Calculated properties

With LAK, we obtain for Ca₃SO₆ [#148] an average electron effective mass of 0.92 m₀.

Calculations on A15 Mo₃Pt [#223] with r2SCAN yield a D_calc of 12.96 g/cm3, an average distance from each atom to its closest neighbor of 2.565 angstrom, a unit-cell edge length a of 4.984 angstrom and a mean bond length between the Mo site and its 14 nearest neighbours of 2.896 angstrom. As measured, it has a = 4.987 Å.